Simulation summary

At the r2SCAN level, NbRu2Al (space group P4/mmm) shows a density of states within about 0.2 eV of the Fermi level of 0.272 states/eV per atom.